formula & symmetry & system & theory & remark & result \\
\hline
Rb2SiGeH6 & Pm & - & HSE06 hybrid DFT & - & maximum zone-centre vibrational frequency of the computational cell 1956 1/cm; energy of mixing ΔE_mix (reference states: RbSiH3 and RbGeH3, both in space group P21/m) 0.206 meV atom⁻¹ \\
LiVS3 & P1 & - & GGA-PBEsol & doubtful: it relaxed to a cell whose proportions differ from the given one's by over 8% & maximum zone-centre vibrational frequency of the computational cell 545.1 1/cm \\
MnZn3Te4 & P-42m & (110) in-plane biaxial strain of +1.6% & GGA-PBEsol & - & maximum zone-centre vibrational frequency of the computational cell 207.3 1/cm; largest atomic spin magnetic moment 4.230 μ_B; total energy per atom referenced to zero strain 3.762 meV atom⁻¹; average in-plane normal stress (+ tensile, − compressive) 1.324 GPa \\
ZrGe5Ta2C2 & I4/mmm & - & PET-MAD-S 1.6 (machine-learned potential) & - & maximum zone-centre vibrational frequency of the computational cell 993.0 1/cm \\
Zn2SiO4 & Cmc21 & - & LC-ωPBE & - & maximum zone-centre vibrational frequency of the computational cell 864.2 1/cm \\
MnSe & I-4m2 & - & GGA-PBEsol & - & maximum zone-centre vibrational frequency of the computational cell 231.7 1/cm; largest atomic spin magnetic moment 3.905 μ_B \\
Y6AlGaC2 & Fm-3m & - & r2SCAN meta-GGA & - & maximum zone-centre vibrational frequency of the computational cell 511.4 1/cm \\
Cs2PtH2 & I4/mmm & - & HSE06 hybrid DFT & - & maximum zone-centre vibrational frequency of the computational cell 1951 1/cm \\
Li3Nb2VCo3Al3 & Imm2 & - & HSE06 hybrid DFT & - & maximum zone-centre vibrational frequency of the computational cell 551.1 1/cm; energy of mixing ΔE_mix (reference states: LiNbCoAl and LiVCoAl, both in space group F-43m) 8.924 meV atom⁻¹ \\
FrCsBaSrF6 & F-43m & - & PET-MAD-S 1.6 (machine-learned potential) & - & maximum zone-centre vibrational frequency of the computational cell 430.6 1/cm \\
PbSnF4 & Amm2 & - & HSE06 hybrid DFT & doubtful: it relaxed to a cell whose proportions differ from the given one's by over 8% & maximum zone-centre vibrational frequency of the computational cell 365.5 1/cm \\
Cs2Rb2OIBr & I4mm & - & r2SCAN meta-GGA & - & maximum zone-centre vibrational frequency of the computational cell 240.4 1/cm; energy of mixing ΔE_mix (reference states: Cs2Rb2OBr2 and Cs2Rb2OI2, both in space group I4/mmm) 3.143 meV atom⁻¹ \\
InGaAsP & R3m & - & GFN1-xTB (tight binding) & - & maximum zone-centre vibrational frequency of the computational cell 395.3 1/cm \\
ZnInGaTe3S & P1 & - & GGA-PBEsol & - & maximum zone-centre vibrational frequency of the computational cell 297.9 1/cm; energy of mixing ΔE_mix (reference states: ZnInGaTe4 and ZnInGaS4, both in space group I-4) 22.49 meV atom⁻¹ \\
Cs2NiF5 & P4/mmm & uniaxially strained by -3.6% along [001] & GGA-PBEsol & - & maximum zone-centre vibrational frequency of the computational cell 560.6 1/cm; largest atomic spin magnetic moment 0.565 μ_B; total energy per atom referenced to zero strain 5.996 meV atom⁻¹; uniaxial stress (+ tensile, − compressive) -2.711 GPa \\
Cs2KRbPt2C4 & Cm & - & HSE06 hybrid DFT & doubtful: differences from other cells or methods may come from unequal k-meshes, smearings or other settings & maximum zone-centre vibrational frequency of the computational cell 1893 1/cm \\